Calculations on La2Rh4NiPdB2 [I4/mmm, tetragonal] with v2-sregTM yield a D(E) averaged from about 0.2 eV below to about 0.2 eV above EF of 0.164 states/eV per atom.
Calculations on Ti4W [I4/m] with GGA-PBEsol yield a cell volume per atom of 16.3 Å³ per atom.
With LDA, we obtain for MgCu2Ga [P4/mmm] a cell volume per atom of 13.3 Å³ per atom.
Calculations on CuCNSe [P63mc] with r²SCAN yield an ε∞ (isotropic average) of 4.549, a polarization-averaged long-wavelength refractive index of 2.133 and a double refraction (ne − no) of 0.436.
Calculations on GeRu2O6 [P-31m] with PBEsol+SOC yield a magnetic moment of 0.20 μB/atom.
With HSE, we obtain for Sr2PtH4 [I4/mmm, tetragonal] (-1% biaxial strain in the (001) plane) an a of 3.798 angstrom, a unit-cell edge length c of 14.12 angstrom, a density of 6.102 g/cm3, a mean NN distance of 2.087 angstrom, a shortest Sr nearest-neighbour distance of 2.413 angstrom and a distance from Sr to its farthest first-shell neighbor of 2.714 angstrom.
With HSE06+BSE, we obtain for beta-Al2TiO5 [Cmcm] (+1.5% biaxial strain in the (100) plane) a lowest direct exciton binding energy of 0.963 eV, a lowest dipole-allowed exciton energy of 4.033 eV and a n_BSE(589 nm) of 2.053. Experimentally, unstrained Al2TiO5 (orthorhombic, Cmcm) has a refractive index of 2.04 (at 589 nm, greatest principal value).
With LDA, we obtain for Cd2GeSe4 [I-42m, tetragonal] a directionally averaged hole effective mass (harmonic mean) of 0.261 m_e.
Calculations on MgPd2Cu [Fm-3m, cubic] with HISS+SOC yield a D(E) averaged from about 0.2 eV below to about 0.2 eV above EF of 0.122 states/eV per atom, an arithmetic mean of the Voigt and Reuss shear moduli of 59.87 GPa, an isotropic Young's modulus in the Voigt–Reuss–Hill (VRH) scheme of 154.5 GPa, an elastic stiffness coefficient c11 of 171.6 GPa, an elastic stiffness coefficient c12 of 98.46 GPa and an elastic stiffness coefficient c44 of 83.30 GPa.
Calculations on Hg2MgSe2Te [I-4m2, tetragonal] with HSE yield a calculated energy gap of 0.65 eV.
With r²SCAN, we obtain for Mg4As2O [I4/mmm, tetragonal] a CBM effective mass of 0.29 m_e.
With rVV10, we obtain for TlCdFI2 [P21/m, monoclinic] (on the lattice of TlCdFBr2) a lowest zone-center optical phonon frequency (negative if imaginary) of 34.72 cm^-1.
Calculations on anatase titanium dioxide [I41/amd, tetragonal] with LDA+U yield a calculated energy gap of 2.42 eV. In the lab, it shows a band gap of 3.2 eV (anatase).
Calculations on In3N2As [Cm] with LAK yield a D(E) averaged from about 0.4 eV below to about 0.4 eV above EF of 0.058 states/eV per atom.
Calculations on Ag2SnSb2 [R-3m, rhombohedral] with r²SCAN yield a calculated energy gap of 0.00 eV.
Calculations on TiIrPtNi [Pmmm, orthorhombic] with GGA-PBEsol yield a lowest zone-center optical phonon frequency (negative if imaginary) of 116.9 cm^-1.